Q: What does DFT-PBEsol give for a (001)-oriented slab of strontium tin phosphide (SrSnP) (film thickness ~9 Å, plane indexed on the ordered lattice, In replacing the outermost Sn atoms)?
A: The ionization potential is 4.66 eV.

Experimentally, SnS (Pnma) has an ionisation energy of 4.71 eV (single crystal, 300 K, XPS).
Task: estimate the DFT-PBE result for alpha-tin monosulfide(010) (film 4.0 angstroms in thickness).
Answer: ionization potential 5.06 eV